First-principles data

DFT-r2SCAN gives the (0 0 1) face of monoclinic Nb$_{12}$O$_{29}$ (remark: on (001), O next to Nb, H to O) an activation barrier E$_a$ for H$_2$O(ads) dissociation calculated with the r2SCAN functional of 0.73 eV, a kinetic barrier to dissociative adsorption of H$_2$O gas with the r2SCAN meta-GGA of 0.13 eV and a r2SCAN TS energy for H$_2$O dissociation relative to the gas-phase molecule and clean surface of 0.13 eV.
DFT-r2SCAN gives the (0 0 1) face of orthorhombic CaCoPt$_4$AuSn (Pmmn, orthorhombic) (remark: on (001), O next to Ca, H to Ca and Pt) an activation barrier E$_a$ for H$_2$O(ads) dissociation calculated with the r2SCAN functional of 0.41 eV and a r2SCAN TS energy for H$_2$O dissociation relative to the gas-phase molecule and clean surface of -0.37 eV.